First-principles data

KTbS2 (R-3m) was studied in r2SCAN+rVV10 shifted to the HSE06 gap, where its index of refraction at 589 nm for light polarized perpendicular to the c-axis equals 2.30 and its refractive index at 589 nm for light polarized along c equals 2.17.

FrF3 (P212121) was studied in r2SCAN shifted to the HSE06 gap, where its refractive index along the a axis at 589 nm equals 1.94, its refractive index along the b axis at 589 nm equals 1.93 and its refractive index at 589 nm for light polarized along c equals 1.53.

Within r2SCAN shifted to the HSE06 gap, ZnAg₂P₂O₇ (P4₂/mnm, tetragonal) is found to have an index of refraction at 589 nm for light polarized perpendicular to the c-axis of 1.72 and a refractive index at 589 nm for light polarized along c of 1.74.

Within r2SCAN shifted to the HSE06 gap+SOC, PbLi₂GeO₄ (Pmn2₁, orthorhombic) is found to have a refractive index along the a axis at 589 nm of 2.09, a refractive index along the b axis at 589 nm of 2.07 and a refractive index at 589 nm for light polarized along c of 2.06.

BiSe₂ (C2/m, monoclinic) was studied in r2SCAN+rVV10 shifted to the HSE06 gap, where its refractive index at 589 nm in a direction 46° from the a axis equals 3.71, its refractive index along the b axis at 589 nm equals 4.19 and its 589 nm refractive index for polarization 28° off the c-axis equals 4.56.

Within r2SCAN+U shifted to the HSE06 gap, RbCaCeBr6 (P-31c) is found to have an index of refraction at 589 nm for light polarized perpendicular to the c-axis of 1.62 and a refractive index at 589 nm for light polarized along c of 1.61.

Cd2P3Cl (C2/c) was studied in r2SCAN shifted to the HSE06 gap, where its refractive index along the a axis at 589 nm equals 2.93, its refractive index along the b axis at 589 nm equals 2.94 and its RI (λ = 589 nm, ⊥ ab plane) equals 3.19.

Within r2SCAN shifted to the HSE06 gap, La2PuN4 (Pbam) is found to have a refractive index along the a axis at 589 nm of 3.23, a refractive index along the b axis at 589 nm of 3.25 and a refractive index at 589 nm for light polarized along c of 1.08.

KGa3Cl8 (C2/m) was studied in r2SCAN+rVV10 shifted to the HSE06 gap, where its refractive index at 589 nm in a direction 28° from the a axis equals 1.74, its refractive index along the b axis at 589 nm equals 1.74 and its 589 nm refractive index for polarization 29° off the c-axis equals 1.78.

Within r2SCAN+U shifted to the HSE06 gap, MoLuO₄ (C2/c, monoclinic) is found to have a refractive index at 589 nm nearly normal to the ac plane of 2.35, an index of refraction at 589 nm approximately perpendicular to the bc-plane of 2.37 and a 589 nm refractive index for polarization 3° off the c-axis of 2.53.

CaBaAsH (P6₃mc, hexagonal) was studied in r2SCAN+rVV10 shifted to the HSE06 gap, where its index of refraction at 589 nm for light polarized perpendicular to the c-axis equals 2.67 and its refractive index at 589 nm for light polarized along c equals 2.75.

C₁₄H₁₀CdN₁₂S₂ (P2₁/c, monoclinic) was studied in r2SCAN+rVV10 shifted to the HSE06 gap, where its 589 nm refractive index for polarization 6° off the c-axis equals 1.61, its index of refraction at 589 nm approximately perpendicular to the bc-plane equals 2.01 and its refractive index along the b axis at 589 nm equals 2.06.

Within r2SCAN shifted to the HSE06 gap+SOC, LiBi(CO3)2 (R-3) is found to have an index of refraction at 589 nm for light polarized perpendicular to the c-axis of 2.11 and a refractive index at 589 nm for light polarized along c of 1.84.

Na₄P₄O₁₂·4H₂O (P-1, triclinic) was studied in r2SCAN shifted to the HSE06 gap, where its 589 nm refractive index for polarization 40° off the c-axis equals 1.47, its refractive index at 589 nm in a direction 35° from the a axis equals 1.48 and its index of refraction at 37° to the b-axis for a wavelength of 589 nm equals 1.50.

C₁₅H₁₀N₂OS (P-1, triclinic) was studied in r2SCAN+rVV10 shifted to the HSE06 gap, where its index of refraction at 48° to the b-axis for a wavelength of 589 nm equals 1.69, its refractive index at 589 nm in a direction 34° from the a axis equals 1.94 and its 589 nm refractive index for polarization 48° off the c-axis equals 2.30.

CrMgSF₅ (P-1, triclinic) was studied in r2SCAN+U shifted to the HSE06 gap, where its 589 nm refractive index for polarization 20° off the c-axis equals 1.68, its refractive index at 589 nm in a direction 64° from the a axis equals 1.85 and its refractive index at 589 nm in a direction 26° from the a axis equals 2.20.

C₁₉H₁₅NO₅ (P-1, triclinic) was studied in r2SCAN+rVV10 shifted to the HSE06 gap, where its 589 nm refractive index for polarization 40° off the c-axis equals 1.66, its refractive index at 589 nm in a direction 51° from the a axis equals 1.89 and its index of refraction at 42° to the b-axis for a wavelength of 589 nm equals 2.00.

RuKTeO₆ (P312, trigonal) was studied in r2SCAN shifted to the HSE06 gap, where its index of refraction at 589 nm for light polarized perpendicular to the c-axis equals 2.31 and its refractive index at 589 nm for light polarized along c equals 1.93.

Within r2SCAN+rVV10 shifted to the HSE06 gap, Pu₂NaRbCl₈ (P2/m, monoclinic) is found to have a refractive index at 589 nm in a direction 36° from the a axis of 1.62, a refractive index along the b axis at 589 nm of 1.69 and a 589 nm refractive index for polarization 40° off the c-axis of 1.70.

Within r2SCAN shifted to the HSE06 gap, Os₂La₅O₁₂ (C2/m, monoclinic) is found to have a refractive index along the b axis at 589 nm of 1.26, a refractive index at 589 nm for light polarized along c of 2.10 and an index of refraction for 589 nm light polarized perpendicular to the bc-plane of 2.39.

Within r2SCAN+U+rVV10 shifted to the HSE06 gap, FeCO₅ (P1, triclinic) is found to have a refractive index at 589 nm in a direction 28° from the a axis of 1.86, an index of refraction at 18° to the b-axis for a wavelength of 589 nm of 1.98 and a 589 nm refractive index for polarization 16° off the c-axis of 2.32.

W₂BiSmO₉ (Pnma, orthorhombic) was studied in r2SCAN shifted to the HSE06 gap, where its refractive index along the a axis at 589 nm equals 2.16, its refractive index along the b axis at 589 nm equals 2.26 and its refractive index at 589 nm for light polarized along c equals 2.17.

FeTlRbBr₄ (P2₁, monoclinic) was studied in r2SCAN+U+rVV10 shifted to the HSE06 gap, where its refractive index along the b axis at 589 nm equals 1.90, its index of refraction at 589 nm approximately perpendicular to the bc-plane equals 1.92 and its 589 nm refractive index for polarization 7° off the c-axis equals 1.96.

MgSr₂P₂ (Ibam, orthorhombic) was studied in r2SCAN+rVV10 shifted to the HSE06 gap, where its refractive index along the a axis at 589 nm equals 2.95, its refractive index along the b axis at 589 nm equals 2.91 and its refractive index at 589 nm for light polarized along c equals 3.16.

Within r2SCAN+rVV10 shifted to the HSE06 gap, SnSr₂Se₄ (Ama2, orthorhombic) is found to have a refractive index along the a axis at 589 nm of 2.61, a refractive index along the b axis at 589 nm of 2.57 and a refractive index at 589 nm for light polarized along c of 2.67.

AgS₂O₆Cl₂ (P-1, triclinic) was studied in r2SCAN+rVV10 shifted to the HSE06 gap, where its index of refraction at 49° to the b-axis for a wavelength of 589 nm equals 1.72, its 589 nm refractive index for polarization 39° off the c-axis equals 2.12 and its refractive index at 589 nm in a direction 8° from the a axis equals 3.15.

SrEuBr2F2 (P4mm) was studied in r2SCAN+rVV10 shifted to the HSE06 gap, where its index of refraction at 589 nm for light polarized perpendicular to the c-axis equals 1.82 and its refractive index at 589 nm for light polarized along c equals 1.78.

Within r2SCAN shifted to the HSE06 gap, AlMgNaH₆ (P4₂nm, tetragonal) is found to have an index of refraction at 589 nm for light polarized perpendicular to the c-axis of 1.88 and a refractive index at 589 nm for light polarized along c of 1.89.

ZnMgTe₂ (P3m1, trigonal) was studied in r2SCAN+rVV10 shifted to the HSE06 gap, where its index of refraction at 589 nm for light polarized perpendicular to the c-axis equals 2.72 and its refractive index at 589 nm for light polarized along c equals 2.68.

Within r2SCAN+rVV10 shifted to the HSE06 gap, Cs3CaHg2Cl9 (P-3m1) is found to have an index of refraction at 589 nm for light polarized perpendicular to the c-axis of 1.93 and a refractive index at 589 nm for light polarized along c of 1.89.

Within r2SCAN+rVV10 shifted to the HSE06 gap, C4H12N6 (P21/c) is found to have a 589 nm refractive index for polarization 6° off the c-axis of 1.67, a refractive index along the b axis at 589 nm of 1.68 and an index of refraction at 589 nm approximately perpendicular to the bc-plane of 1.69.

Within r2SCAN+rVV10 shifted to the HSE06 gap, NHS₂O₄Cl₂ (P2₁/c, monoclinic) is found to have a RI (λ = 589 nm, ⊥ ab plane) of 1.65, a refractive index along the a axis at 589 nm of 1.69 and a refractive index along the b axis at 589 nm of 1.75.